r2SCAN predicts that InCo$_{2}$Mg$_{2}$ (Immm) has a Co-3d N(E$_{F}$) per eV per Co atom of 0.48, an In-5s N(E$_{F}$) per eV per In atom of 0.045 and an In-5p N(E$_{F}$) per eV per In atom of 0.26.
r2SCAN gives AuPtPdV (P4mm) a V-3d N(E$_{F}$) per eV per V atom of 1.55, a Pd-4d N(E$_{F}$) per eV per Pd atom of 0.42, a Pt-5d N(E$_{F}$) per eV per Pt atom of 0.52 and an Au-5d N(E$_{F}$) per eV per Au atom of 0.17.
r2SCAN gives V$_{9}$ZrHf$_{2}$ (R$\bar{3}$m) a Hf-5d N(E$_{F}$) per eV per Hf atom of 1.07, a Zr-4d N(E$_{F}$) per eV per Zr atom of 1.12 and a V-3d N(E$_{F}$) per eV per V atom of 0.97.
r2SCAN gives Pt$_{4}$Nb (Imma) a Nb-4d N(E$_{F}$) per eV per Nb atom of 0.33 and a Pt-5d N(E$_{F}$) per eV per Pt atom of 0.34.